[r2SCAN] YCoZn4 (space group F-43m), at 7.5 GPa: unit-cell edge length a = 7.004 angstrom, density = 7.913 g/cm³, nearest-neighbor distance averaged over all atoms = 2.601 angstrom, shortest Co–neighbor distance in the first coordination shell = 2.901 angstrom, longest Co bond length in the first coordination shell = 3.033 angstrom, change in cell volume = -5.834 %
[PBEsol] Lu2NBi (space group No. 129): average volume per atom = 21 Å³ per atom
[r2SCAN] Ti3Pt (space group No. 63): incompressibility = 136 GPa
[PBEsol] YFeGe2 (space group No. 63): theoretical E_gap = 0.0 eV